Calculated properties

## the gas-phase dissociation BCpCl2 → BCpCl + Cl
CCSD(T)//ωB97X-D3(BJ) results
remark: not checked against measurements
bond cleavage energy at 0 K: 5.10 eV

## Pd [Fm-3m], solute In on the (111) surface, unreconstructed, with the A step (close-packed, with a square microfacet), on the vicinal (557) surface with terraces 13.4 Å wide, one In per 8.2 Å of step, with In as an adatom on the terrace, in an fcc hollow
GGA-PBEsol results
height relative to the unrelaxed terrace: 2.15 Å
minimum In-Pd distance: 2.66 Å

## gas-phase reaction ZrCl3(OEt) → ZrHCl3 + MeCHO
transition-state theory on PBE0-D3(BJ) results
remark: not checked against measurements; the saddle lies below the separated products
decadic logarithm of k∞ in s⁻¹ at a temperature of 200 °C: -11.9
decadic logarithm of k∞ in s⁻¹ at a temperature of 300 °C: -6.8
decadic logarithm of k∞ in s⁻¹ at a temperature of 400 °C: -3.7

## gas-phase reaction MoOCl4 + SiH4 → Mo(O)HCl3 + SiH3Cl
CCSD(T)//PBE0-D3(BJ) results
remark: not checked against measurements
enthalpy of activation, ΔH‡, at T = 298 K for a single step, with separated reactants as the zero of enthalpy: 72.6 kJ mol⁻¹

## Y5Ni2Bi [I4/mcm], at the r2SCAN equilibrium geometry
r²SCAN results
ρλ along the a axis at constant λ: 30.6 ×10⁻¹⁶ Ω m²
resistivity–mean free path product for transport along c, constant-λ approximation: 29.5 ×10⁻¹⁶ Ω m²
ρλ product (constant mean free path, from the direction-averaged conductivity): 30.2 ×10⁻¹⁶ Ω m²

## I-atom loss on electron ionization of gaseous CoI(CO)3 (products: Co(CO)3⁺ + I + 2 e⁻)
r2SCAN-D4//ωB97X-D3(BJ) results
remark: not checked against measurements; a ground state's spin is unsure
thermodynamic threshold energy at 0 K: 10.10 eV

## the gas-phase dissociation InCl3(NHMe2) → InCl3 + HNMe2
ωB97M-V//ωB97X-D3(BJ) results
remark: not checked against measurements
bond cleavage energy at 0 K: 1.51 eV

## the intermediate in the aqueous cleavage of the Zr-N bond of Zr(OH)3-NH2 (a cluster model of the oxidised surface of a nitride of Zr) by F⁻, 3 further explicit waters, etchant at 1 mol/L, a path on which the metal first binds the new group; at this point: with the bond whole and a new group other than water on the metal
ωB97M-V/SMD//B3LYP-D4 results
Zr-N WBO (bond to leaving group): 0.30
IAO partial charge of the central Zr: 1.70 e
IAO-derived partial atomic charge on the N being displaced: -0.80 e
Zr-F Wiberg bond order (new bond): 0.58